reaction Ru(EtCp)(dmpd)(g) + 14 O2(g) → Ru(s) + 14 CO2(g) + 10 H2(g), dmpd: 2,4-dimethylpentadienyl by rev-vdW-DF2 (remark: this method missed its lab check, putting depositions too far uphill) => electronic reaction energy ΔEr -54.27 eV, reaction Gibbs energy at 200 °C with all gaseous species at partial pressures of 1 bar -60.60 eV, reaction Gibbs energy at 300 °C with all gaseous species at partial pressures of 1 bar -61.62 eV, reaction Gibbs energy at 400 °C with all gaseous species at partial pressures of 1 bar -62.68 eV
hydrogen-terminated Si(110) surface, reaction PH3(g) + H* → PH2* + H2(g) (exchange with a surface group; the two bonds swap partners) at a surface Si atom, 1.25 nm² simulation cell by HSE06-D3(BJ)//r2SCAN+rVV10 (remark: not checked against measurements) => activation energy with respect to the adsorbed reactant 2.19 eV, apparent activation energy (TS relative to the separated reactants) 1.99 eV, reverse barrier from the adsorbed products 2.30 eV, overall kinetic barrier for reaction and desorption (largest cumulative climb between any state and a later one) 2.19 eV
Si-O bond breaking by OH⁻ (aqueous, SiO_xN_y cluster model Si(NH2)2(OH)-OSiH3), microsolvated by 3 extra waters, 1 mol/L etchant, associative route by ωB97M-V/SMD//B3LYP-D4 (remark: this method missed its lab check) => Δ‡G at 25 °C (greatest increase from the reactants or any preceding local minimum) 58.0 kJ mol⁻¹, log10 of the per-bond transition state theory rate in s⁻¹ at 25 °C in 1 M etchant 2.6, log10 k_Eyring (second order, per bond, k in L mol⁻¹ s⁻¹, dilute limit, 25 °C) 3.9
Si–O bond cleavage in SiH2(OSiH3)–OSiH3 (HSQ cluster model) by H3PO4 in aqueous solution, microsolvated by 3 extra waters, 1 mol/L etchant, associative route by r2SCAN-D4/SMD//B3LYP-D4 (remark: this method missed its lab check) => complexation free energy at 25 °C (reactant complex minus separated reactants) 27.8 kJ mol⁻¹, Gibbs free energy of the first transition state (Si-O bond formation) relative to the separated reactants at 25 °C 61.9 kJ mol⁻¹, Gibbs free energy of the first intermediate (adduct) relative to the separated reactants at 25 °C 57.7 kJ mol⁻¹, free energy of the hydrogen-transfer transition state TS2 with respect to the isolated reactants at 25 °C 62.1 kJ mol⁻¹, second-intermediate free energy referenced to the free reactants (adduct, 25 °C) 63.2 kJ mol⁻¹, Gibbs free energy of the product complex relative to the separated reactants at 25 °C 31.7 kJ mol⁻¹
reaction Rh(hfac)* + O* → Rh* + CF3C(O)2CHC(CF3)O* on Rh(211), hfac: hexafluoroacetylacetonate by rev-vdW-DF2 (remark: this method puts whole depositions too far uphill) => reaction energy for separately adsorbed reactants and products 0.85 eV
amorphous indium gallium zinc oxide with an atomic ratio of In:Ga:Zn = 3:1:1, In atom (neighbours O at 2.04, 2.22, 2.23, 2.32 and 2.43 Å; H at 1.80 Å; nearest metal Ga at 2.93 Å; 1.8 Å from the defect) at an O vacancy holding one H (charge +1; as H on metal; the missing O was bonded to 2 In and 1 Zn; nearest metals In at 1.8 Å, Zn at 1.9 Å, In at 2.1 Å, In at 3.3 Å and Zn at 3.4 Å) by LAK on r2SCAN geometries (remark: such values missed their lab check, which had only other elements; a learned potential made the glass; includes a lasting rearrangement of the glass) => ¹¹⁵In nuclear quadrupole coupling constant (C_Q) -360 MHz, electric field gradient asymmetry parameter 0.50
low-density a-InGaZnO4 (ρ = 4.75 g/cm³), In atom (bonded to 5 O; to 4 O without the defect; 2.97 Å from the defect) at an O vacancy (charge +2; the missing O was bonded to 1 In and 1 Ga; nearest metals In at 2.4 Å, Ga at 2.5 Å, In at 3.0 Å, Ga at 3.3 Å and Zn at 3.3 Å) by DFT (r2SCAN) (remark: such values missed their lab check, which had only other elements; a learned potential made the glass; includes a lasting rearrangement of the glass) => ¹¹⁵In nuclear quadrupole coupling constant (C_Q) -260 MHz, electric field gradient asymmetry parameter 0.74
reaction CN* → C* + N* on Al-terminated θ-CuAl2(001) by optB88-vdW//rev-vdW-DF2 (remark: the same calculation in rev-vdW-DF2 missed its lab check; the surface itself rearranges) => forward activation barrier from the adsorbed reactant 1.41 eV
monoclinic hafnium dioxide (space group P2_1/c), point defect Fe_Hf, charge 0, spin 2, about C1 symmetry, nucleus: O with 3 Hf at 2.09 to 2.19 Å and 1 Fe at 2.26 Å, 2.26 Å from the atom with the most spin by r2SCAN on HSE06 geometries (remark: the ground state is unsure; in a test radical the isotropic part was over 25% off the all-electron value) => ¹⁷O A_iso -11.8 MHz, b(¹⁷O) in A∥ = a + 2b -3.16 MHz
interstitial O in amorphous In-Ga-Zn oxide (In:Ga:Zn = 2:1:3), at a site where it rests at charge 0 as a peroxide ion, with O bonded to Zn at 2.14 Å, In at 2.27 Å, In at 2.34 Å, and O bonded to Zn at 2.06 Å, Zn at 2.07 Å, Ga at 2.23 Å by HISS (remark: a learned potential made the glass; not checked against measurements, and a related check on crystals missed; a single hole may be bound too weakly; one site in one model; includes a lasting rearrangement of the glass) => double acceptor level (−/2−) below Ec 1.26 eV, double acceptor level (−/2−) above Ev 1.87 eV
OH-terminated amorphous SiO2 (4.1 OH/nm²), reaction O-H* + Hf(NEtMe)4 → O-Hf(NEtMe)3* + HNEtMe (first ligand exchange), 1.45 nm² simulation cell by r2SCAN+rVV10 (remark: one patch of a glass that a learned potential made) => change in activation energy on including ZPE, with the adsorbed state as the initial state -0.06 eV, ΔE_ZPE of the TS with respect to the separated reactants -0.03 eV, ZPE(adsorbed state before reaction) − ZPE(separated reactants) 0.03 eV, zero-point correction to ΔE_rxn, from the separated reactants to the separated products 0.05 eV
an O vacancy near the interface of amorphous Al2O3 on amorphous InGaZnO4, 5.1 Å into the amorphous Al2O3 from interface 1, at a site bonded to 4 Al by hybrid DFT (HSE06) (remark: one site in one model) => total spin magnetic moment (q = +1) 1 μ_B, d_min(Al–Al) across the vacancy, q = +1 2.85 Å, largest local magnetic moment by Hirshfeld analysis, on Al, charge state +1 0.36 μ_B
aqueous conversion of [Sr(OH)2(H2O)6] (distorted square antiprismatic, singlet) to [Sr(OH)2(H2O)5] (capped trigonal prismatic, singlet), H₂O(l) used to balance the equation by LC-ωPBE-D3(BJ)/SMD//B3LYP-D4 with no outer waters (remark: not checked against measurements) => change in standard Gibbs free energy at 25 °C -2.0 kJ mol⁻¹
a-Si3N4 slab terminated by NH2 (4.3 nm⁻²) and NH (4.3 nm⁻²), RuO4 adsorbed on a full inhibitor layer of butanoic acid (bound by nPrCOOH + NH2* → C4H7O2* + NH3; 4.3 per nm²), less one molecule per cell,, A = 1.16 nm², P = 10 Pa by transition-state theory on HSE06-D3(BJ)//r2SCAN+rVV10 (remark: not checked against measurements; its electronic state is in doubt; one patch of a glass that a learned potential made; the slab has a lower form; with estimated vibrations) => log₁₀ of the equilibrium fractional surface coverage of the undissociated molecule at 250 °C, reactions excluded -8.5
the gas-phase dissociative ionization e⁻ + SiMe3(nBu) → SiMe2(nBu)⁺ + CH3 + 2 e⁻ by ωB97M-V//ωB97X-D3(BJ) (remark: not checked against measurements) => thermochemical onset at 0 K 9.64 eV
Si2N2O (space group Cmc21), O on N's site, charge -2, spin 1/2, about C1 symmetry, nucleus: N with 3 Si at 1.71 to 1.82 Å, 1.82 Å from the atom with the most spin by r2SCAN on HSE06 geometries (remark: this charge is never the stable one) => ¹⁴N nuclear quadrupole coupling constant -1.97 MHz, Voronoi atomic spin population ρ 0.048 electrons
H loss from SiHCl3* to give SiCl3* and H* on the Si-terminated (111) facet of CoSi2 already carrying 9.0 Cl adatoms per nm², periodic surface cell of 1.12 square nanometres by harmonic transition-state theory on optB88-vdW//rev-vdW-DF2 (remark: the same calculation in rev-vdW-DF2 missed its lab check on clean surfaces' barriers; the surface itself rearranges; the barrier may be too high, as the path starts above the reactants' lowest state; the layer rearranges into a higher form than its reference, and a lower one may exist; may include a further rebuilding of the surface; may be too fast, as any rise to the separated fragments isn't counted) => lg(k_fwd/s⁻¹) at 200 °C -17.1, lg(k_fwd/s⁻¹) at 300 °C -12.2, lg(k_fwd/s⁻¹) at 400 °C -8.7
4H-carborundum, (O_i + N_C) complex, 4H phase, q = -1, C lattice site with 4 C–Si distances of 1.89 Å by DFT (r2SCAN) (remark: such values missed their lab check; the frozen core may make Si's shifts 10 to 20% too large) => initial-state contribution to the Si 2p XPS binding-energy shift from the pristine crystal, averaged over 2 atoms 4.2 Å from the defect centre -0.65 eV
amorphous Ga-Zn-O with Ga:Zn = 5:1, Ga atom (bonded to 5 O; 3.89 Å from the defect) at an O vacancy holding one H (charge -1; as H on metal; the missing O was bonded to 2 Ga and 2 Zn; nearest metals Ga at 1.4 Å, Ga at 1.7 Å, Ga at 2.1 Å, Ga at 3.0 Å and Ga at 3.6 Å) by LAK on r2SCAN geometries (remark: such values missed their lab check; a learned potential made the glass; metals trap two of the electrons, and in HSE06 such forms are almost never as stable as charge +1) => ⁷¹Ga C_Q 13.6 MHz
polar orthorhombic (Pca21) ZrO2 with Sc on 6.25% of the cation sites and F on 3.12% of the anion sites, stress-free, one quasi-random Zr30Sc2O62F2 cell by hybrid DFT (HSE06) (remark: not checked against measurements) => average high-frequency dielectric constant ε∞ 4.60
aqueous cleavage of the Si-O bond of SiF3-OB(OH)3⁻ (a cluster model of borosilicate glass) by HF with H3O⁺, extra explicit H2O: 3, etchant: 1 mol/L, preassociated, mechanism: associative by r2SCAN-D4/SMD//B3LYP-D4 (remark: this method missed its lab check) => TS4 Gibbs energy ΔG referenced to the separate reactants at 25 °C (transfer of hydrogen) -39.1 kJ mol⁻¹, ΔG of adduct intermediate IM4 with respect to the separate reactants at 25 °C -36.3 kJ mol⁻¹, relative Gibbs energy of transition state 5 (Si–O scission, 25 °C, separated reactants = 0) -22.5 kJ mol⁻¹, Gibbs free energy of the product complex relative to the separated reactants at 25 °C -39.6 kJ mol⁻¹
(0001) face of wurtzite-structure ZnO after hydroxylation, carrying 5.6 OH bridges per nm², C atom (in C4H10Ga; bonded to 3 H and C; one of 2 alike) of the adsorbed product of the step O-H* + GaEt3 → O-GaEt2* + C2H6, at a coverage of 0.92/nm² by r2SCAN ΔSCF on r2SCAN+rVV10 geometries (remark: its lab check passed, but had no case like this; the slab has an unscreened polarization field; the slab's own field lowers the top's lines by roughly 0.2 eV against the substrate's; the product may have lower forms) => C 1s XPS peak position on a binding-energy scale zeroed at the adsorbate-free surface's vacuum level and calibrated with one measured line 288.05 eV
Ir1 Li1 (space group P-6m2) by r2SCAN + Boltzmann transport with electron-phonon scattering (remark: this method missed its lab check) => electron-phonon resistivity at 295 K along [100] 6.41 μΩ·cm, electron-phonon resistivity at 295 K along [001] 1700 μΩ·cm, phonon-limited electrical resistivity at 295 K from the direction-averaged conductivity 9.59 μΩ·cm, electron mean free path at 295 K, ρλ/ρph 7.45 nm
single hydrogen atom at an oxygen vacancy site in a-Ga2O3, H bound to a pair of Ga atoms at distances of 1.70 and 1.71 Å, q = 0, no O closer to H than the one at 2.37 Å by DFT (r2SCAN) (remark: a learned potential made the glass) => Bader atomic charge of H -0.45 e